Calculated properties

At the r²SCAN level, Ta2NbC2 [C2/c] shows an average volume of tantalum atoms by Bader partitioning of 14.4 Å³, an average volume of niobium atoms by Bader partitioning of 13.4 Å³ and an average volume of carbon atoms by Bader partitioning of 11.3 Å³.
According to r²SCAN, Bi2ZrF11 [Ibam] has an average volume of bismuth atoms by Bader partitioning of 15.5 Å³, an average volume of zirconium atoms by Bader partitioning of 9.5 Å³ and an average volume of fluorine atoms by Bader partitioning of 14.7 Å³.
At the r²SCAN level, HoHg3 [P6_3/mmc] shows an average volume of holmium atoms by Bader partitioning of 16.8 Å³ and an average volume of mercury atoms by Bader partitioning of 25.1 Å³.
According to r²SCAN, Y3AsSe2 [Immm] has an average volume of yttrium atoms by Bader partitioning of 16.0 Å³, an average volume of arsenic atoms by Bader partitioning of 33.3 Å³ and an average volume of selenium atoms by Bader partitioning of 32.0 Å³.
At the r²SCAN level, Gd2MoO6 [C2/c] shows an average volume of gadolinium atoms by Bader partitioning of 14.2 Å³, an average volume of molybdenum atoms by Bader partitioning of 9.4 Å³ and an average volume of oxygen atoms by Bader partitioning of 13.5 Å³.
At the r2SCAN+U level, RaCo2(AsO4)2 [R-3] shows an average volume of radium atoms by Bader partitioning of 28.7 Å³, an average volume of cobalt atoms by Bader partitioning of 8.8 Å³, an average volume of arsenic atoms by Bader partitioning of 7.7 Å³ and an average volume of oxygen atoms by Bader partitioning of 14.4 Å³.
According to r²SCAN, TiPt2Zn [I4/mmm] has an average volume of titanium atoms by Bader partitioning of 9.1 Å³, an average volume of platinum atoms by Bader partitioning of 19.2 Å³ and an average volume of zinc atoms by Bader partitioning of 11.1 Å³.
According to r2SCAN+rVV10, NbS2Br2 [C2/m] has an average volume of niobium atoms by Bader partitioning of 12.4 Å³, an average volume of sulfur atoms by Bader partitioning of 23.7 Å³ and an average volume of bromine atoms by Bader partitioning of 30.7 Å³.
According to r²SCAN, RhGa2Al6 [P-62m] has an average volume of rhodium atoms by Bader partitioning of 33.1 Å³, an average volume of gallium atoms by Bader partitioning of 25.7 Å³ and an average volume of aluminum atoms by Bader partitioning of 10.2 Å³.
According to r2SCAN+rVV10, AgCuZrTe3 [C2/m] has an average volume of silver atoms by Bader partitioning of 21.9 Å³, an average volume of copper atoms by Bader partitioning of 15.3 Å³, an average volume of zirconium atoms by Bader partitioning of 14.9 Å³ and an average volume of tellurium atoms by Bader partitioning of 35.7 Å³.
At the r2SCAN+rVV10 level, Fr2KInCl6 [Fm-3m] shows an average volume of francium atoms by Bader partitioning of 44.6 Å³, an average volume of potassium atoms by Bader partitioning of 19.0 Å³, an average volume of indium atoms by Bader partitioning of 13.2 Å³ and an average volume of chlorine atoms by Bader partitioning of 33.8 Å³.
At the r²SCAN level, Ti2VFe5B2 [P4/mbm] shows an average volume of titanium atoms by Bader partitioning of 8.9 Å³, an average volume of vanadium atoms by Bader partitioning of 9.5 Å³, an average volume of iron atoms by Bader partitioning of 12.0 Å³ and an average volume of boron atoms by Bader partitioning of 8.1 Å³.